Simulation summary

According to HSE, CaTa3ON5 (Iba2) has a formation energy of -1.41 eV atom⁻¹. At the GGA-PBEsol level, DyLu3Hg4 (Im-3m) shows a cell volume per atom of 23.5 Å³ per atom.